Computed values

Formula & Symmetry & Method & Remark & Calculated bandgap [eV] \\
\hline
trigonal Dy₂O₄ & P3̄m1 & HSE06 hybrid DFT & 4f levels left out & 4.74 \\
rhombohedral Pd₆Ba₉O₂ & R3 & r2SCAN meta-GGA & - & 0.00 \\
cubic Nb₄Hf₃Ba₈O₂₄ & Pm3̄m & HSE06 hybrid DFT & - & 3.51 \\
monoclinic Nb₁₀Ta₂Cu₁₃O₃₆ & C2/m & r2SCAN meta-GGA & - & 0.00 \\